Calculated properties

According to r²SCAN, perovskite YGaO3 (Pnma) has a relative change in cell parameter a (%) for a relative volume change of 1% of 0.32, a Δb/b (%) per 1% ΔV/V of 0.36 and a percentage change in lattice constant c for a volume change of 1% of 0.33. At the r2SCAN+U level, Cr1 F3 O1 (P41) (at 300 K) shows a frequency at 50% cumulative lattice thermal conductivity of 57 1/cm and a frequency at 90% cumulative lattice thermal conductivity of 325 1/cm.